{"formula": "In-Ga-O in the amorphous phase (In:Ga at. ratio 1:1)", "case": "O atom (neighbours Ga at 1.89 Å (which has 4 O), In at 2.08 Å (4 O), In at 2.18 Å (5 O); 2.12 Å from the defect) at an O vacancy (charge +2; the missing O was bonded to 2 In and 1 Ga; nearest metals In at 2.2 Å, In at 2.4 Å, Ga at 2.8 Å, Ga at 3.1 Å and Ga at 3.4 Å), 1 eV smearing, energy calibration from the experimental ZnO peak position", "xc": "r²SCAN with a full core hole", "remark": "not checked against measurements; a learned potential made the glass; includes a lasting rearrangement of the glass", "cross section at the 1st of 4 maxima in the O K-edge NEXAFS spectrum [Mb]": 0.94, "O K-edge XANES peak height (absolute cross section, 2nd of 4 peaks) [Mb]": 0.70, "oxygen K-edge X-ray absorption cross section at peak 3 of 4 [Mb]": 0.58, "O K-edge NEXAFS peak height (absolute cross section, 4th of 4 peaks) [Mb]": 0.46}
{"formula": "amorphous InGaZnO4 of low density (4.75 g/cm³)", "case": "O atom (of a hydroxyl; neighbours In at 2.12 Å (which has 5 O), In at 2.40 Å (5 O); H at 0.979 Å; 0.98 Å from the defect) at interstitial H (charge +1; as a hydroxyl; nearest metals In at 2.6 Å, In at 2.6 Å, In at 3.0 Å, Ga at 3.0 Å and Zn at 3.3 Å), 1 eV broadening, energy scale calibrated to ZnO's measured peak", "xc": "r²SCAN with a full core hole", "remark": "not checked against measurements; a learned potential made the glass", "cross section at the 1st of 2 maxima in the O K-edge NEXAFS spectrum [Mb]": 1.25, "O K-edge XANES peak height (absolute cross section, 2nd of 2 peaks) [Mb]": 0.93}
{"formula": "In-Ga-Zn oxide (amorphous, 1:3:6 metal atomic ratio)", "case": "O atom (neighbours Ga at 1.84 Å (which has 4 O), Zn at 1.94 Å (5 O), Zn at 2.31 Å (5 O), In at 2.34 Å (6 O)), pristine, quenched model 1, 1 eV broadening, energies calibrated against the measured ZnO peak", "xc": "r²SCAN with a full core hole", "remark": "not checked against measurements; a learned potential made the glass", "cross section at the 1st of 5 maxima in the O K-edge NEXAFS spectrum [Mb]": 1.01, "O K-edge XANES peak height (absolute cross section, 2nd of 5 peaks) [Mb]": 0.87, "oxygen K-edge X-ray absorption cross section at peak 3 of 5 [Mb]": 0.69, "O K-edge NEXAFS peak height (absolute cross section, 4th of 5 peaks) [Mb]": 0.68, "O K-edge NEXAFS peak height (absolute cross section, 5th of 5 peaks) [Mb]": 0.46}
{"formula": "In-Ga-Zn oxide (amorphous, 2:1:1 metal atomic ratio)", "case": "O atom (neighbours Ga at 1.92 Å (which has 4 O), In at 2.11 Å (5 O), In at 2.25 Å (6 O), In at 2.45 Å (5 O)), pristine, quenched model 3, 1 eV broadening, energies calibrated against the measured ZnO peak", "xc": "LAK with a full core hole on r²SCAN geometries", "remark": "not checked against measurements; a learned potential made the glass", "cross section at the 1st of 4 maxima in the O K-edge NEXAFS spectrum [Mb]": 1.20, "O K-edge XANES peak height (absolute cross section, 2nd of 4 peaks) [Mb]": 0.77, "oxygen K-edge X-ray absorption cross section at peak 3 of 4 [Mb]": 0.62, "O K-edge NEXAFS peak height (absolute cross section, 4th of 4 peaks) [Mb]": 0.46}